{"compound": "cubic LiRh₂In", "space_group": "Fm-3m", "method": "r2SCAN+SOC", "V/N [Å3/atom]": 14.8}